Calculated properties

Compound, Symmetry, Case, Theory, Remark, Volume [Å³ per atom]
cubic gallium aluminum antimonide GaAl3Sb4, P-43m, -, r2SCAN, -, 29.4
InAl3NSb3, R3m, -, PBEsol, -, 24.2
tetragonal Ir-Ag-Sn compound IrAgSn4, P4/mmm, -, HISS, -, 23.0
rhombohedral iron molybdenum germanide Fe3Mo3Ge2, R32, -, HSE06, doubtful, 14.3
tetragonal AlGe2Sb, I-42d, -, PBEsol, -, 26.3
trigonal magnesium cadmium sulfide MgCd2S3, P-3m1, "(0001) biaxial strain, ε = +3%", PBEsol, -, 19.6
cubic strontium calcium gold antimonide SrCaAuSb, F-43m, under uniaxial strain of -0.75% in the [100] direction, HSE06, -, 28.6
orthorhombic gallium bismuth sulfide GaBiS4, Cmmm, -, PBEsol+D3(BJ), -, 22.1